Simulation summary

Q: What does RPBE give for the (210) surface of GaPtYb (Pnma, No. 62)?
A: The adsorption energy of atomic carbon at the GGA-RPBE level is 2.85 eV, the adsorption energy of atomic oxygen at the GGA-RPBE level is -0.57 eV and the DFT-RPBE ΔΔE_ads(C − O) is 3.42 eV.

Task: estimate the PBE-D3 result for ZSM-22-type SiGeO4 (TON) with 9 CF2 linkages.
Answer: index of refraction 1.613, static relative permittivity 4.44 and volumetric mass density 2.70 g cm⁻³

Q: What does PBEsol give for Si: silicon with 2 Cu and 1 Si added, structure 7215b7?
A: The total energy change from the initial state is -0.15 eV.

Task: estimate the r2SCAN+U result for a neutral oxygen vacancy defect (VO) in double perovskite Ba2MoNiO6 (Fm-3m, No. 225) (O-rich).
Answer: defect formation enthalpy ΔH_f 4.78 eV

Q: What does DFT (r2SCAN) give for Ni4TmZn (F-43m, No. 216) (remark: 4f moments left out)?
A: The total magnetic moment per atom is 0.00 μB/atom.

Task: estimate the DFT (r2SCAN) result for CdGeRh2 (P4/mmm, No. 123).
Answer: mass per unit volume 10.76 g cm⁻³, signed distance to the hull of all other phases (positive above) -3 meV per atom, E_coh 4.36 eV per atom and DOS at E_F 0.33 per eV per atom

Q: What does DFT (r2SCAN) give for cubic antiperovskite Ca3OSn?
A: The mass per unit volume is 3.79 g cm⁻³, the signed distance to the hull of all other phases (positive above) is -60 meV per atom and the E_coh is 4.28 eV per atom.

Q: What does PET-MAD, by classical dynamics give for Cu6Ga4S9 (Cm, No. 8) (element: Cu, temperature: 600, vacancies: 0)?
A: The universal-potential MD activation energy Q for copper diffusion in the ideal crystal is 0.32 eV.